DFT (LDA) run on Sc4Y2Ge3O2 [I4/mmm] finished: density of electronic states g(E) within roughly 0.4 eV on either side of the Fermi level = 0.520 states/eV per atom
r2SCAN+D3(BJ) run on AuAs2F12 [P-1] finished: length of lattice vector a = 5.185 angstrom, lattice parameter b = 5.201 angstrom, c = 8.370 angstrom
DFT (PBEsol) run on Au5Al, (10-10) film, about 13 Å thick ({11-20} on the underlying hexagonal axes), with Ag for the outermost Au finished: workfunction = 4.41 eV
OFR2 run on Pd3PtSr2 [R-3m], neutral Pd vacancy (V_Pd), 24-atom supercell, elemental reference states (remark: doubtful: it includes the strain energy of another functional's geometry) finished: formation energy E_f = 1.82 eV